Simulation summary

| Compound | System | Method | Remark | Lattice thermal conductivity (LTC) at T = 200 K [W/m-K] | Lattice thermal conductivity (LTC) at T = 400 K [W/m-K] | Lattice thermal conductivity (LTC) at T = 600 K [W/m-K] |
|---|---|---|---|---|---|---|
| 3C-silicon carbide | Li on the C site (Li(C)), charge state +3, off-site Li (interstitial–vacancy-like), free-carrier scattering neglected, defect concentration 1×10²⁰ cm⁻³ | HSE06 (partly with r2SCAN force constants) + T-matrix and Boltzmann transport | the same calculation in r2SCAN missed its lab check on dopants that give free carriers; the defect's scattering is probably a little low; may not be converged in the phonon mesh; from a small supercell, whose images affect the defect strongly | 311 | 170 | 122 |